* Os in P63/mmc, No. 194, substitutional Li: optB86b-vdW on r²SCAN geometries (remark: not checked against measurements) heat of solution of Li from bulk lithium 1.28 eV
* ScAl in Pm-3m, Au on Sc's site: optB86b-vdW on r²SCAN geometries (remark: not checked against measurements) defect formation energy of dissolved Au, chemical potentials fixed by bulk Au and bulk Sc 0.33 eV
* B2Nb in P6/mmm, No. 191, substitutional Ag impurity at the Nb site: r²SCAN (remark: not checked against measurements; the ideal crystal is unstable in this method) defect formation energy of dissolved Ag, chemical potentials fixed by bulk Ag and bulk Nb 4.44 eV
* IrSi in Pnma, No. 62, substitutional Ga impurity at the Ir site: r²SCAN (remark: not checked against measurements) defect formation energy of dissolved Ga, chemical potentials fixed by bulk Ga and bulk Ir 1.18 eV
* Bi atom dissolved interstitially in amorphous Ru50Ta50, relaxation started from the biggest holes in the network, averaged over sites: r²SCAN (remark: not checked against measurements; a learned potential made the glass) incorporation energy with respect to bulk Bi 2.40 eV
* non-crystalline La2Si2O7, one triplet O2 molecule, deepest energy well in a single cell, centered 1.63 Å from the closest atom of the undisturbed matrix, with a closest O–O contact of 2.64 Å: PBE0-D3(BJ) on r²SCAN+rVV10 geometries (remark: not checked against measurements; a learned potential made the glass; bonds of the glass change; the search can miss sites where the gas takes an electron or reacts) ΔE_sol (free gas → dissolved state, negative if exothermic) 0.65 eV
* Si2Ta in P6222, No. 180, substitutional Ca impurity at the Si site: RPBE on r²SCAN geometries (remark: not checked against measurements) defect formation energy of dissolved Ca, chemical potentials fixed by bulk Ca and bulk Si 3.50 eV
* Al3Nb in I4/mmm, No. 139, V_Al–P complex, lowest in energy of the symmetry-distinct Al sites, P coordination: 8 Al + 4 Nb, incl. vacancy formation relative to elemental Al, PH3 reacting to give trapped P and free H2: r²SCAN (remark: not checked against measurements) solution energy E_sol excluding zero-point energy 0.77 eV, ZPE-corrected solution energy 0.57 eV
* NZr in Fm-3m, No. 225, Pd interstitial defect: r²SCAN (remark: not checked against measurements; it pushes an atom of N off its site) heat of solution of Pd from bulk palladium 8.16 eV
* CTi in Fm-3m, No. 225, V_Ti–O complex, V_Ti-trapped O, 5 Ti/2 C coordination, host C relaxed away from lattice sites, V_Ti formation counted, O delivered by H2O with H2 evolved, pure Ti reference: r²SCAN (remark: not checked against measurements) solution energy E_sol excluding zero-point energy 3.86 eV, ZPE-corrected solution energy 3.64 eV
* CTa in Fm-3m, No. 225, substitutional Ca impurity at the Ta site: r²SCAN (remark: not checked against measurements) defect formation energy of dissolved Ca, chemical potentials fixed by bulk Ca and bulk Ta 1.60 eV
* Al2Pt in Fm-3m, No. 225, substitutional Li impurity at the Al site: r²SCAN (remark: not checked against measurements) defect formation energy of dissolved Li, chemical potentials fixed by bulk Li and bulk Al 0.89 eV